Simulation summary

Cr₂WF₈ (space group P1̄)
functional: r2SCAN+U
phonon cut-off frequency ν_max: 643 1/cm
highest zone-center longitudinal optical phonon frequency: 634 1/cm
mean vibrational frequency: 272 1/cm
Debye temperature from the mean phonon frequency: 523 K
largest frequency gap in the phonon band structure: 56 1/cm
zero-point energy: 50.7 meV per atom

orthorhombic perovskite scandium orthoaluminate, evaluated at temperature T = 600 K
functional: r²SCAN
median mean free path of heat-carrying phonons: 15 nm
median vg of heat-carrying phonons: 4.9 km s⁻¹
thermal-conductivity-weighted median phonon lifetime: 2.4 ps

pentatitanium trisilicide (space group P6₃/mcm), Ti 2p level, reference: titanium, in space group 194
functional: r²SCAN
XPS binding energy referenced to EF: 453.70 eV
core-level binding energy shift: -0.10 eV
initial-state term of the binding energy shift ΔEB: -0.18 eV
screening correction to the initial-state core-level shift: 0.08 eV

AgPt₂Se₃ (space group P3̄m1), CB electrons
functional: r2SCAN with spin–orbit coupling
remark: The undoped crystal's own electrons and holes change the coefficient by 10 μV/K or more up to 10¹⁸ per cm³ at 300 K, up to 10¹⁹ at 600 K and up to 10²⁰ at 900 K, and the second set's often at heavier doping and lower temperature too. Those values hang on the gap, and on giving electrons and holes the same relaxation time. r2SCAN usually makes a gap too narrow. HSE06 gives these bands a gap of 0.55 eV
thermopower S with 1e+18 carriers/cm³ at 300 K: -414 uV/K
thermopower S with 1e+19 carriers/cm³ at 300 K: -279 uV/K
thermopower S with 1e+20 carriers/cm³ at 300 K: -128 uV/K
thermopower S with 1e+21 carriers/cm³ at 300 K: -40 uV/K

CaTi₂O₅ (space group Pbam), CB electrons
functional: r2SCAN with spin–orbit coupling
maximum power factor divided by relaxation time at 300 K: 16 ×10¹⁰ W/(m K² s)
maximum power factor divided by relaxation time at 600 K: 24 ×10¹⁰ W/(m K² s)
maximum power factor divided by relaxation time at 900 K: 27 ×10¹⁰ W/(m K² s)

BaYAgTe3 (space group Cmcm)
functional: HSE06 with spin–orbit coupling
intrinsic electrical conductivity divided by the relaxation time at 600 K: 7.6e-05 ×10¹⁸ per Ω m s
intrinsic electrical conductivity divided by the relaxation time at 900 K: 0.0049 ×10¹⁸ per Ω m s

Y3Ag4InS8 (space group R-3m)
functional: r2SCAN+rVV10
remark: without LO-TO splitting
top zone-centre optical mode: 299 1/cm

La₂CuS₄ (space group P2₁/c), evaluated at temperature T = 300 K
functional: r²SCAN
cubic force at classical thermal amplitudes (% of harmonic): 20
percentage contribution of four-phonon processes to the scattering of heat-carrying phonons: 24
Wigner coherence term as a percentage of total κL: 44

rock salt zirconium monocarbide (space group Fm3̄m), CB electrons
functional: HSE06 with spin–orbit coupling
thermopower S with 1e+18 carriers/cm³ at 300 K: -9 uV/K
thermopower S with 1e+19 carriers/cm³ at 300 K: -9 uV/K
thermopower S with 1e+20 carriers/cm³ at 300 K: -9 uV/K
thermopower S with 1e+21 carriers/cm³ at 300 K: -8 uV/K

InSiTe (space group R3̄m), CB electrons
functional: r2SCAN with spin–orbit coupling
remark: The undoped crystal's own electrons and holes change the coefficient by 10 μV/K or more up to 10¹⁸ per cm³ at 600 K and up to 10¹⁹ at 900 K, and the second set's often at heavier doping and lower temperature too. Those values hang on the gap, and on giving electrons and holes the same relaxation time. r2SCAN usually makes a gap too narrow. HSE06 gives these bands a gap of 0.78 eV
thermopower S with 1e+18 carriers/cm³ at 300 K: -372 uV/K
thermopower S with 1e+19 carriers/cm³ at 300 K: -187 uV/K
thermopower S with 1e+20 carriers/cm³ at 300 K: -109 uV/K
thermopower S with 1e+21 carriers/cm³ at 300 K: -32 uV/K

Cd₂Zn₂Te₃Se (space group C2)
functional: r2SCAN and r2SCAN+rVV10
remark: signs depend on the cell's orientation
r32^ion: -0.34 pm/V
r43^ion: -0.26 pm/V
r61^ion: 0.49 pm/V
r12^ion: 0.29 pm/V
r41^ion: -0.34 pm/V
r52^ion: -0.23 pm/V

wurtz-kesterite Li₂ZnSnS₄
functional: r²SCAN
largest electro-optic tensor element rij: 2.09 pm/V
maximum electro-optic figure of merit n³r: 21.4 pm/V
largest n³r divided by the dielectric constant along the field: 2.79 pm/V

HoNi₄As₂ (space group P4₂/mnm)
functional: r²SCAN
ħω_p: 2.9 eV
Fermi-surface rms of the electron group velocity: 0.27 ×10⁶ m/s
Allen–Dynes logarithmically averaged phonon energy: 17 meV
Allen–Dynes root-mean-square phonon frequency ω2: 20 meV
electron-phonon coupling constant λ times mean square phonon energy: 95 meV²
phonon energy at which the cumulative electron-phonon coupling λ(ω) reaches half its total: 18 meV

Sr2MgAs2 (space group Cmc21), at 300 K
functional: r2SCAN+rVV10
a-axis lattice thermal conductivity of a single 100 nm grain: 2.5 W/m-K
b-axis κph within one 100 nm crystallite: 1.2 W/m-K
c-axis lattice thermal conductivity of a single 100 nm grain: 2.0 W/m-K

HfTa(PO₄)₃ (space group R3c)
functional: r²SCAN
remark: signs depend on the cell's orientation
piezoelectric polarisation per unit strain, e15: -0.01 C m⁻²
piezoelectric polarisation per unit strain, e22: 0.05 C m⁻²
piezoelectric polarisation per unit strain, e31: 0.07 C m⁻²
piezoelectric polarisation per unit strain, e33: -0.02 C m⁻²

SrCaCr₂O₈ (space group I4̄m2)
functional: r²SCAN
remark: signs depend on the cell's orientation
second-harmonic generation coefficient d31: -0.49 pm/V

orthorhombic neodymium borate, evaluated at temperature T = 300 K
functional: r²SCAN
phonon thermal conductivity along the a axis: 3.9 W/m-K
b-axis lattice thermal conductivity: 3.8 W/m-K
κL along c: 3.9 W/m-K

K₂SrCr₂O₈ (space group R3̄m), mobile holes (h⁺)
functional: HSE06 with spin–orbit coupling
thermopower S with 1e+18 carriers/cm³ at 900 K: 812 uV/K
thermopower S with 1e+19 carriers/cm³ at 900 K: 614 uV/K
thermopower S with 1e+20 carriers/cm³ at 900 K: 416 uV/K
thermopower S with 1e+21 carriers/cm³ at 900 K: 224 uV/K

Bi2Se2S (space group R3m)
functional: r2SCAN+rVV10
Bi phonon band center: 74 1/cm
Se phonon band center: 124 1/cm
S phonon band center: 193 1/cm

CaAgSb (space group P6₃mc)
functional: r2SCAN+rVV10
remark: without LO-TO splitting
top zone-centre optical mode: 223 1/cm

La₃AuO₆ (space group P2/m)
functional: r²SCAN
average on-site harmonic force constant for lanthanum: 191 N/m
average on-site harmonic force constant for gold: 456 N/m
average on-site harmonic force constant for oxygen: 153 N/m

Cu₆ZnGe (space group P6̄m2)
functional: r²SCAN
temperature coefficient of resistivity at 300 K: 0.36 % per K
77 K resistivity: 1.2 uOhm cm
ρ_wire (8 nm, 300 K, best of three axes): 12 uOhm cm
current-weighted average electron MFP ⟨ℓ⟩ at 300 K: 14 nm
Drude relaxation time at 300 K: 14 fs
κe (Wiedemann–Franz, 300 K): 100 W/m-K

Sr3Cu2O5 (space group Immm), at 300 K
functional: r²SCAN
a-axis lattice thermal conductivity of a single 100 nm grain: 4.6 W/m-K
b-axis κph within one 100 nm crystallite: 6.3 W/m-K
c-axis lattice thermal conductivity of a single 100 nm grain: 3.8 W/m-K

Mg₂FeTaO₆ (space group R3), evaluated at temperature T = 600 K
functional: r2SCAN+U
median mean free path of heat-carrying phonons: 28 nm
median vg of heat-carrying phonons: 3.8 km s⁻¹
thermal-conductivity-weighted median phonon lifetime: 6.6 ps

rock salt calcium sulphide, evaluated at temperature T = 600 K
functional: r²SCAN
phonon frequency at which cumulative κ_lat reaches 50% of the total: 127 1/cm
phonon frequency at which cumulative κ_lat reaches 90% of the total: 206 1/cm

La2MoO6 (space group I-42m)
functional: r²SCAN
remark: signs depend on the cell's orientation
second-harmonic generation coefficient d14: -0.61 pm/V

Ag₂Hf(PO₄)₂ (space group P3̄)
functional: r²SCAN
conduction-band Fröhlich electron–phonon coupling constant: 3.58
Eb (electron polaron): 165 meV
conduction-band polaron mass: 1.3 mₑ
mean longitudinal optical phonon energy: 44 meV

CsScGeS₃ (space group P2₁/m)
functional: r2SCAN+rVV10
specific heat at constant volume at 298 K: 0.399 J/(g K)

SrSi(BO3)2 (space group R-3), at 600 K
functional: r²SCAN
phonon thermal conductivity: 5.8 W/m-K
isotopically pure κph: 5.8 W/m-K
phonon thermal conductivity for a grain size of 100 nm: 4.7 W/m-K
phonon thermal diffusivity: 1.7 mm²/s
isochoric heat capacity per unit volume: 3.37 MJ/(m³ K)
heat-capacity-weighted relative anharmonic linewidth (% of phonon frequency): 2.8

zinc blende beryllium sulphide (space group F4̄3m)
functional: HSE
electronic part of the relative permittivity (εel): 4.90
refractive index: 2.21
double refraction: 0.000
normal-incidence reflectivity from ε∞: 0.143
clamped-ion polarisability: 3.90 Å³ per formula unit

Sr₅Zn₃ (space group P4/mmm)
functional: r²SCAN
ħω_p: 3.8 eV
Fermi-surface rms of the electron group velocity: 0.52 ×10⁶ m/s
Allen–Dynes logarithmically averaged phonon energy: 9.4 meV
Allen–Dynes root-mean-square phonon frequency ω2: 10 meV
electron-phonon coupling constant λ times mean square phonon energy: 33 meV²
phonon energy at which the cumulative electron-phonon coupling λ(ω) reaches half its total: 9.7 meV

CuMn(PO₄)₂ (space group P2₁/m), evaluated at temperature T = 600 K
functional: r2SCAN+U
cubic force at classical thermal amplitudes (% of harmonic): 20
percentage contribution of four-phonon processes to the scattering of heat-carrying phonons: 25
Wigner coherence term as a percentage of total κL: 35